Simulation summary

r2SCANh gives Al3CrO6 in R3, No. 146 a volume of 8.7 Å³ per atom.